First-principles data

rhombohedral H3 Li1 Mg1 (R3c, No. 161) by DFT-r2SCAN → mass that the first step gives off as H2 5.88 %